DFT results

* GaAlSb2 (space group P-4m2), P on Ga's site, an ordered alloy: DD-RSH-CAM dNN(P–Sb) at q = +2 2.60 Å, P off-site displacement, q = +2 0.01 Å, dNN(P–Sb) at q = +1 2.63 Å, P off-site displacement, q = +1 0.01 Å, dNN(P–Sb) at q = 0 2.65 Å, P off-site displacement, q = 0 0.04 Å